## rhombohedral YOF (space group R-3m, No. 166), substitutional Gd on the Y site (Gd_Y), atoms exchanged with reservoirs of the pure elements
HSE06 results
remark: a hybrid suits this metal reservoir poorly; the guest's 4f shell is frozen; not checked against measurements
E_form (EF at midgap): 0.27 eV
favored charge state for the Fermi level at the gap center: 0.00 e
formation energy E_f of the defect with charge 0 for a Fermi level at the top of the valence band: 0.27 eV
formation energy E_f of the defect with charge -1 for a Fermi level at the top of the valence band: 6.53 eV
formation energy E_f of the defect with charge -2 for a Fermi level at the top of the valence band: 12.85 eV